Crystal, Method, Remark, Relative energy E_rel (bulk P42/mnm rutile = 0) [meV per cation]
bulk α-PbO2-type (Pbcn) TiO2, PBEsol on r2SCAN+rVV10 geometries, not checked against measurements; these methods wrongly put other TiO2 phases below rutile, -23.0